Si–N bond cleavage by aqueous HF<sub>2</sub>⁻ in the silicon nitride cluster model Si(NH<sub>2</sub>)<sub>3</sub>-NHSi(NH<sub>2</sub>)<sub>3</sub>, 3 added explicit waters, c(etchant) = 1 mol/L, along the associative path by r2SCAN-D4/SMD//B3LYP-D4 (remark: this method missed its lab check) -> ΔG<sub>RC</sub> relative to isolated reactants (T = 25 °C) -0.5 kJ/mol, activation free energy from the separated reactants to the first transition state (Si–F bond formation) at 25 °C 18.8 kJ/mol, G<sub>rel</sub> of the 1st intermediate (adduct, T = 25 °C, referenced to separated reactants) -35.9 kJ/mol, ΔG(separated reactants → adduct Int2) at 25 °C 12.0 kJ/mol, ΔG(separated reactants → H-transfer TS3) at 25 °C 10.7 kJ/mol, Gibbs energy of the third reaction intermediate (adduct) minus the summed Gibbs energies of the individual reactants at 25 °C -8.7 kJ/mol
TiO<sub>2</sub> (anatase, 16 f.u.) with Al on 1 of the Ti sites and Cl on 1 of the O sites, fully optimized lattice, most stable atomic arrangement found by r2SCAN+rVV10 (remark: this method missed its lab check; the rutile cell can't hold a distortion that may lower it; these methods wrongly put other TiO2 phases below rutile) -> energy difference ΔE relative to the rutile structure 29.6 meV per formula unit
Ti-doped wurtzite Al<sub>0.75</sub>Sc<sub>0.25</sub>N with Ti on 12.5% of cation sites and charge-compensating vacancies on 4.17% of cation sites, stress-free, Al<sub>28</sub>Sc<sub>12</sub>Ti<sub>6</sub>N<sub>48</sub> SQS supercell, one configuration by HSE06 on r2SCAN+rVV10 geometries (remark: this method missed its lab check) -> calculated energy gap (counting any defect levels) 3.34 eV
monolayer WS2 on a polar monolayer of CuInP2Se6, 2×2 on 1×1 cells, the polar layer strained to fit, the polar layer's dipole towards WS2, which lies on its side with the Cu by HSE06 on r2SCAN+rVV10 geometries (remark: not checked against measurements) -> ΔE<sub>v</sub> (WS<sub>2</sub> edge minus polar-layer edge) -0.148 eV, valence band maximum of WS<sub>2</sub> relative to the vacuum level below the polar layer -6.497 eV, CB offset of WS<sub>2</sub> measured from the polar layer's CB edge -0.007 eV, conduction band edge E<sub>c</sub> of WS<sub>2</sub> with respect to the vacuum level beneath the polar layer -4.168 eV
amorphous SiO<sub>2</sub> surface bearing 4.1 OH groups per nm², (cyclopentadienyl)trimethoxohafnium adsorbed on a full inhibitor layer of acetic acid (bound by AcOH + OH* → C2H3O2* + H2O; 3.4 per nm²), 1.45 nm² supercell by r2SCAN+rVV10 (remark: not checked against measurements; one patch of a glass that a learned potential made; the slab has a lower form) -> molecular adsorption energy, E(surface + molecule) − E(surface) − E(molecule) -0.86 eV
isolated neutral O–Cd diatomic system, in the lowest electronic state located by scalar-relativistic r2SCAN -> highest occupied molecular orbital energy at a separation of 1.1 Å -6.60 eV, highest occupied molecular orbital energy at a separation of 1.2 Å -6.75 eV, highest occupied molecular orbital energy at a separation of 1.3 Å -6.88 eV, highest occupied molecular orbital energy at a separation of 1.4 Å -6.69 eV, highest occupied molecular orbital energy at a separation of 1.5 Å -6.44 eV, highest occupied molecular orbital energy at a separation of 1.6 Å -6.19 eV
first transition state in the aqueous cleavage of the Si-F bond of Si(OSiH3)3-F (a cluster model of fluorinated SiO2) by water (helped by H3PO4), 3 further explicit waters, etchant at 1 mol/L, associative path; at this point: Si-O forms by B3LYP-D4/C-PCM -> interatomic distance r(Si-F) for the bond to the departing group 1.661 Å, abs(ν<sub>imag</sub>) 86 cm-1, forming Si–O bond distance 2.221 Å, bond angle between the attacking and departing groups 178 deg
HF<sub>2</sub>⁻-induced Si–O scission of Si(NHSiH<sub>3</sub>)<sub>2</sub>(OH)-OSiH<sub>3</sub> (SiON cluster model) in water, 3 added explicit waters, c(etchant) = 1 mol/L, along the associative path by r2SCAN-D4/SMD//B3LYP-D4 (remark: this method missed its lab check) -> ΔG<sub>RC</sub> relative to isolated reactants (T = 25 °C) 13.7 kJ/mol, activation free energy from the separated reactants to the first transition state (Si–F bond formation) at 25 °C 40.6 kJ/mol, Gibbs free energy of the intermediate (adduct) relative to the separated reactants at 25 °C 21.3 kJ/mol, ΔG(separated reactants → TS2) for Si–O bond cleavage with transfer of hydrogen at 25 °C 37.7 kJ/mol, product-complex free energy at 25 °C, referenced to the free reactants 0.8 kJ/mol
hydroxylated (0001) slab of hexagonal La<sub>2</sub>O<sub>3</sub> (OH coverage: 10.0 nm⁻²), N atom (in C6H18HfN3; bonded to 2 C and Hf; accepting an H bond from O; one of 3 alike) of the adsorbed product of the step O-H* + Hf(NMe2)4 → O-Hf(NMe2)3* + HNMe2, surface concentration Γ = 0.83 nm⁻² by r2SCAN ΔSCF on r2SCAN+rVV10 geometries (remark: its lab check passed, but had no case like this; one of several forms of this termination; the surface is metastable, as it has a lower form; the product may have lower forms; a little less sure, as it converged slowly) -> N 1s XPS peak position on a binding-energy scale zeroed at the adsorbate-free surface's vacuum level and calibrated with one measured line 400.97 eV
In_3/ML-WSe<sub>2</sub> (ML = monolayer), unreacted with the surface by r2SCAN+rVV10 (remark: this method missed its lab check) -> energy of the heaped or upright form less the flat-lying form 0.30 eV
amorphous mixed oxide of indium, gallium and zinc in the atomic proportions 3:1:2, Zn atom (bonded to 4 O; 3.64 Å from the defect) at an O vacancy holding two H (charge 0; as two H on metals; the missing O was bonded to 4 In; nearest metals In at 1.9 Å, In at 2.2 Å, In at 2.4 Å, In at 2.4 Å and Ga at 3.4 Å) by HSE06 on r2SCAN geometries (remark: such values missed their lab check; a learned potential made the glass) -> ⁶⁷Zn C_Q 26.2 MHz
hydroxylated m-HfO<sub>2</sub>(-111) surface (OH coverage: 2.3 nm⁻² terminal, 2.3 nm⁻² bridging), band of the symmetric C-H stretch of CH3 bonded to C (one mode per cell) at the reacting site after the step OH* + EtSH → SEt* + H2O, cell area 1.3 nm² by GGA-PBEsol (remark: not checked against measurements; the product may have lower forms; rough, from few k-points) -> in-plane IR intensity per cell (x + y) 44 km/mol
gaseous FeO, name: iron monoxide by binary-encounter-Bethe (BEB) theory on Hartree-Fock orbitals with an ωB97M-V threshold (remark: not checked against measurements; its ionization threshold is unsure; Hartree-Fock's electronic state may differ from DFT's) -> total electron ionization cross section at 70 eV 4.53 Å², total electron ionization cross section at 100 eV 4.58 Å², total electron ionization cross section at 200 eV 4.00 Å², total electron ionization cross section at 500 eV 2.64 Å², total electron ionization cross section at 1000 eV 1.69 Å²
Ge in No. 227, substitutional As solute on the Ge site at a coherent (111) twin boundary, charge q = +1, vs. the same site in the bulk crystal by HSE06 on r2SCAN geometries (VASP) (remark: not checked against measurements) -> site energy ΔE in a hexagonal (ABA) stacking environment, 1.2 Å from the central plane of the planar defect -0.026 eV, segregation energy in a cubic-stacked layer 2.1 Å from the fault centre -0.013 eV
amorphous mixed oxide of indium, gallium and zinc in the atomic proportions 5:1:3, In atom (bonded to 6 O; to 5 O without the defect; 2.77 Å from the defect) at interstitial H (charge -1; as a hydroxyl; nearest metals Zn at 2.4 Å, Ga at 2.5 Å, In at 2.6 Å, In at 2.7 Å and In at 2.8 Å) by HSE06 on r2SCAN geometries (remark: such values missed their lab check, which had only other elements; a learned potential made the glass; metals trap two of the electrons, and in HSE06 such forms are almost never as stable as charge +1) -> ¹¹⁵In NQCC (C_Q) 127 MHz
GaInO<sub>4</sub>Zn in No. 160, vacancy on the In sublattice, ordered model, q = -3, n<sub>def</sub> = 1×10²⁰ cm⁻³, without phonon-carrier scattering by HSE06 (partly with r2SCAN force constants) + T-matrix and Boltzmann transport (remark: the same calculation in r2SCAN missed its lab check on dopants that give free carriers; the defect's scattering is probably a little low; the real, disordered material conducts heat much less well; a lower structure may have been missed; this charge state may not be the stable one) -> average rate of phonon scattering by defects at 0.5 THz 0.16 ns⁻¹, average rate of phonon scattering by defects at 1 THz 2.3 ns⁻¹, average rate of phonon scattering by defects at 1.5 THz 10 ns⁻¹, average rate of phonon scattering by defects at 2 THz 27 ns⁻¹, average rate of phonon scattering by defects at 3 THz 100 ns⁻¹, average rate of phonon scattering by defects at 4 THz 120 ns⁻¹
B-doped rutile TiO<sub>2</sub> with 1 B replacing Ti and 1 interstitial H per 8 formula units, energetically most favorable arrangement found, stress-free (P1), referred to the ideal rutile cell with a ≤ b by GGA-PBEsol (remark: the same calculation in r2SCAN+rVV10 missed its lab check; the cell is polar, so this may be a frozen ferroelectric's response; undoped rutile TiO2 comes out much too soft) -> a-axis soft-mode frequency 82 cm-1, soft-mode frequency (E ∥ b) 82 cm-1, soft-mode frequency along the c axis 143 cm-1, soft-mode fraction of the ionic dielectric constant along a 0.24, b-axis soft-mode contribution normalized to the b-axis ionic dielectric constant 0.16, Δε<sub>soft</sub>/ε<sub>ion</sub> along c 0.22
H-passivated Si(111) surface with one H bonded to each top-layer Si, band of the skeletal bend at Mo bonded to Cl, two O and Si (mixed with the motion of the slab's own bonds; Mo-Cl stretch of Cl bonded to Mo; one mode per cell) at the reacting site after the step Si-H* + MoO2Cl2 → Si-MoO2Cl* + HCl, cell area 1.2 nm² by GGA-PBEsol (remark: not checked against measurements; the product may have lower forms; less sure, as it couples to atoms that were held) -> IR intensity per cell with the field normal to the surface 0.2 km/mol
surface reaction HCl(ads) → Cl(ads) + H(ads) on Al/Co-terminated CoAl(110) by RPBE//rev-vdW-DF2 (remark: the saddle is mainly another motion than the bond's breaking) -> activation energy (E<sub>a</sub>) relative to the adsorbed reactant state 0.22 eV, TS energy vs. gas-phase reactant 0.21 eV
the gas-phase ligand exchange Pt(acac)2 + AlCl3 → Pt(acac)Cl + Al(acac)Cl2, acac: acetylacetonate by transition-state theory with Eckart tunneling on ωB97M-V//ωB97X-D3(BJ) (remark: not checked against measurements; the pair may be trapped as a complex) -> log10 of the high-pressure-limit rate constant (cm³ molecule⁻¹ s⁻¹) at 100 °C -17.0, log10 of the high-pressure-limit rate constant (cm³ molecule⁻¹ s⁻¹) at 200 °C -16.6, log10 of the high-pressure-limit rate constant (cm³ molecule⁻¹ s⁻¹) at 300 °C -16.4, log10 of the high-pressure-limit rate constant (cm³ molecule⁻¹ s⁻¹) at 400 °C -16.1
dissociative electron attachment to gas-phase GeH<sub>2</sub>I<sub>2</sub> yielding I⁻ and GeH<sub>2</sub>I by CCSD(T)//ωB97X-D3(BJ) (remark: not checked against measurements) -> minimum energy thermochemically required for the reaction at 0 K -0.27 eV
an isolated pair of neutral Ar and Ta atoms, lowest electronic state found, the interaction energy over the bare nuclei's repulsion by scalar-relativistic r2SCAN (remark: not checked against measurements) -> screening function χ at an internuclear separation of 0.3 Å 0.121, screening function χ at an internuclear separation of 0.35 Å 0.0942, screening function χ at an internuclear separation of 0.4 Å 0.0743, screening function χ at an internuclear separation of 0.45 Å 0.0587, screening function χ at an internuclear separation of 0.5 Å 0.0467, screening function χ at an internuclear separation of 0.6 Å 0.0308
GaN, boron atom occupying a gallium lattice site, charge +1, spin 1/2, about C3v symmetry, nucleus: Ga with 4 N at 1.95 Å, 4.35 Å from the atom with the most spin, mean of 6 alike by HSE (remark: the isotropic part lacks core polarization) -> ⁶⁹Ga principal hyperfine coupling constant (smallest in magnitude) -4.14 MHz, gallium-69 hyperfine parameter along the principal axis of second-strongest coupling -6.33 MHz, ⁶⁹Ga A-tensor eigenvalue of largest magnitude -6.67 MHz
HCl-mediated Si–N bond cleavage in the Si(NH<sub>2</sub>)<sub>3</sub>-N(SiH<sub>3</sub>)<sub>2</sub> cluster model of SiN_x in water, adduct-free direct pathway, 1 M etchant as a preformed complex, 3 added explicit waters by r2SCAN-D4/SMD//B3LYP-D4 (remark: this method missed its lab check; the change with temperature is unreliable; probably overstates the barrier, as another protonated group would leave first; ωB97M-V's Si-N barriers are far below those from measured etch rates) -> base-10 logarithm of the per-bond Eyring rate in s⁻¹ at 80 °C and a pre-associated etchant concentration of 1 mol L⁻¹ -12.2